DFT results

r2SCAN ΔSCF on r2SCAN+rVV10 geometries gives a Cl atom (bonded to Ga of the surface) of reacted SiCl4 (split into Cl3Si (on Ga and N) and Cl (on Ga)) on bare GaN(10-10) (coverage 1.01 per nm²) (remark: its lab check passed, but had no case like this; other products may be lower) a binding energy E_b of the chlorine 2p3/2 level with respect to the vacuum level of the surface without adsorbates (calibrated to one measured line) of 203.33 eV.
HSE06 on r2SCAN geometries predicts that an O atom (bonded to 2 In and 2 Zn; 2.88 Å from the defect) at an O vacancy holding one H (charge +1; as H on metal; the missing O was bonded to 3 In and 1 Zn; nearest metals In at 2.0 Å, Zn at 2.2 Å, In at 2.2 Å, In at 2.7 Å and Zn at 3.3 Å) in amorphous In-Zn mixed oxide with a molar In-to-Zn ratio of 2:1 (remark: such values missed their lab check; a learned potential made the glass) has a ¹⁷O NMR quadrupolar coupling parameter C_Q of 3.30 MHz.
HSE06 hybrid DFT predicts that W_i in luzonite AlGa3As4 (ordered alloy) (remark: a lower state may be missing; this method missed its lab check on levels) has a ZPL position for hole capture by a center of charge 0 of 0.95 eV, a relaxation energy for hole capture in charge state 0 of 0.14 eV, an average phonon energy ⟨ħω⟩ for hole trapping at a defect of charge 0 of 28 meV, a Huang–Rhys factor S (lower bound, hole capture, q = 0) of 5.2, a classical NMP hole-capture barrier (initial charge state 0) of 1.14 eV and a free-to-bound emission peak (radiative hole capture, initial q = 0) of 0.81 eV.
r2SCAN+rVV10 on r2SCAN geometries gives one impact of a neutral 25 eV Ne atom on fluorinated monoclinic HfO2(-111), with 18.3 F per nm² (incident along the normal, on a line that passes 1.14 Å from F 1.0 Å above the top and 1.30 Å from Hf 0.5 Å below the top, slab at 0 K) (remark: not checked against measurements; one trajectory, not a mean) a residual energy change of the relaxed slab with the Ne and everything it emitted, at rest, versus the pristine slab and the isolated projectile of 2.65 eV.
HSE06 hybrid DFT gives the (Ca_Ga–Be_Ga) defect complex in beta-Ga2O3 (space group C2/m) (ground-state structure at each charge state q) (remark: the pair may not be bound; not checked against measurements) a minimum principal component of the elastic dipole tensor, charge state -2, Fermi level at the valence band maximum (positive for expansion) of 4.6 eV, an intermediate principal value of the force dipole tensor (elastic dipole, positive for dilation of the crystal) in the -2 charge state, E_F at the valence band top of 7.2 eV and a largest eigenvalue of the defect force-dipole tensor at charge -2, with the Fermi level at the valence band edge (positive when the defect expands the lattice) of 7.9 eV.
DFT (PBEsol) predicts that wurtzite-type GaN with zinc substituted on 12.5% and germanium on 12.5% of the cation sites (fully relaxed, one Ga36Zn6Ge6N48 SQS, uniform switching through the layered hexagonal (P6_3/mmc) structure) (remark: the same calculation in r2SCAN+rVV10 missed its lab check; real films switch at far lower fields) has an intrinsic E_c from the steepest slope of the path (forward) of 37.6 MV/cm and a homogeneous-switching coercive field from the path's steepest slope, backward of 37.4 MV/cm.
rev-vdW-DF2//r2SCAN+rVV10 gives the reaction PdI2* → Pd vacancy + PdI2(g) at a top Pd atom (originally bonded to 4 Cl) on (110)-oriented α-PdCl2 (1.55 nm² slab cell) (remark: not checked against measurements; another spin state is close in energy) an energy cost of releasing the etch product from the surface into the gas phase of 4.61 eV.
DFT (PBEsol) gives anatase TiO2:Zn,W (1 Zn and 1 W at Ti sites, 16-formula-unit cell) (stress-free Pmm2 phase, lowest-energy configuration sampled, parent anatase axes ordered a ≤ b) (remark: not checked against measurements; includes local shifts around the defects) a mean Ti polar displacement along the a axis of 0.000 Å, an average polar shift of Ti in the b direction of 0.000 Å, an average polar displacement of Ti along c of 0.007 Å and a P_ion (formal charges) of 1.8 μC/cm2.